First-principles data

Formula	Case	Method	Remark	Initial-state O 1s core-level binding energy shift relative to the O average in the defect-free film [eV]	Initial-state ΔBE(O 1s) vs. the same atom without the defect [eV]
a-InGaZnO4	O atom (bonded to 3 In; 3.36 Å from the defect) at interstitial H (charge -1; as a hydroxyl; nearest metals Ga at 2.3 Å, In at 2.8 Å, In at 2.9 Å, In at 3.2 Å and In at 3.3 Å)	r²SCAN	not checked against measurements; a learned potential made the glass; it may ionize in a larger cell; metals trap two of the electrons, and in HSE06 such forms are almost never as stable as charge +1; without the cell's charged background, about 0.2 eV higher per unit of positive charge; with the core hole its sign may differ	-0.61	-0.08